First-principles data

[optB86b-vdW] molybdenum ditelluride (MoTe2), 2D sheet: ionization energy = 5.0 eV
[hybrid DFT (HSE06)] Mn2AlO6, (10-10) film, about 8 Å thick (on the ordered crystal's own axes), with Cr for the outermost Mn (remark: doubtful): ionization energy = 8.9 eV
[hybrid DFT (HSE06)] Ga4NP2As [Cm], (010) surface, 9.3 Å film: ionization energy = 5.8 eV
[DFT (PBEsol)] ordered Cd0.2Hg0.8S0.4Se0.6(100) [I-4m2], 6.4 Å thick layer: ionization energy = 5.3 eV
[r²SCAN+rVV10+SOC] TiPtSe4 [C2/m], sheet, 3 layers: ionization energy = 5.5 eV
[DFT (r2SCAN)] MgZn2Te3(010) [Cc], 13.2 Å thick layer: ionization energy = 5.6 eV
[BEEF-vdW] HgZn2S3(010) [Fdd2], 11.7 Å thick layer: ionization energy = 6.2 eV
[DFT (PBEsol)] CsK2At3 [P-3m1], (11-20) surface, 10.4 Å film: ionization energy = 5.1 eV
[optB88-vdW] cesium hexafluorotitanate (Cs2TiF6) [Fm-3m], (110)-oriented surface, 9.5 Å thick layer: ionization energy = 8.4 eV
[r²SCAN+D3(BJ)-ATM] BaSr2Sc2O6(101) [I4/mmm], 8.0 Å thick layer: ionization energy = 4.6 eV
[DFT (PBEsol)] Sc2BiSbTe6, sheet (remark: doubtful): ionization energy = 5.7 eV
[DFT (PBEsol)] Zn5S2SeTe2 [I-4m2], (100) surface, 6.1 Å film: ionization energy = 5.1 eV
[DFT (PBEsol)] BaSn2Te3(010) [P-1], 20.9 Å thick layer: ionization energy = 5.2 eV
[hybrid DFT (HSE06)] KIrS2(11-20) [P-3m1], 3.7 Å thick layer: ionization energy = 3.6 eV
[hybrid DFT (HSE06)] scheelite-type strontium chromate(001), 9.2 Å thick layer: ionization energy = 8.1 eV
[SCAN+rVV10] ZrSe2Br2 [P-1], 2D sheet, 1 layer thick: ionization energy = 6.1 eV
[HSEsol] Pb2SnSSe2 [Imm2], (100) surface, 8.5 Å film: ionization energy = 4.8 eV
[DFT (r2SCAN)] SrMgH4(010) [Cmc21], 19.9 Å thick layer: ionization energy = 5.1 eV
[vdW-DF2] Ca2AuBi [Fm-3m], (110) surface, 10.6 Å film: ionization energy = 3.7 eV
[DFT (PBEsol)] ordered Sr0.2Ca0.8O(010) [C2/m], 3.4 Å thick layer: ionization energy = 3.7 eV
[hybrid DFT (HSE06)] AlB2P2As [C2], (100) surface, 15.4 Å film: ionization energy = 5.3 eV
[DFT (r2SCAN)] MgHgSe2 [I-42d], (110) surface, 8.5 Å film: ionization energy = 6.1 eV
[r²SCAN+rVV10] ordered Ga0.6Al0.4P0.8Sb0.2(010) [Imm2], 4.0 Å thick layer: ionization energy = 4.9 eV
[r²SCAN+SOC] Pt3TeS4Se, sheet (remark: doubtful): ionization energy = 5.6 eV
[TASK] IrInO4(001) [P21/c], 5.2 Å thick layer: ionization energy = 5.8 eV
[HISS+SOC] ZrSn2S6 [P-31m], 2D sheet, layer count 3: ionization energy = 7.9 eV
[LDA+U] Ag2MnCr2S6(110) [C2/m], 10.1 Å thick layer: ionization energy = 5.5 eV
[hybrid DFT (HSE06)] Na3BrI2 [I4/mmm], (110) surface, 12.6 Å film: ionization energy = 6.8 eV
[rev-vdW-DF2] ordered GaSe0.5S0.5 [R3m], 2D sheet, layer count 4 (remark: doubtful): ionization energy = 5.1 eV
[hybrid DFT (HSE06)] Ba2Cu2Cd2S5(100) [C2/m], 13.2 Å thick layer: ionization energy = 4.4 eV
[DFT (PBEsol)] barium hexafluorotitanate (BaTiF6) [R-3m], (11-20)-oriented surface, 11.1 Å thick layer: ionization energy = 9.0 eV
[DFT (LDA)] InAl4N2P3 [R3m], (11-20) surface, 3.6 Å film: ionization energy = 5.7 eV